When Ba2BiInS5 (space group Cmc21) is calculated with vdW-DF3-opt2, the calculated least direct gap is 1.67 eV.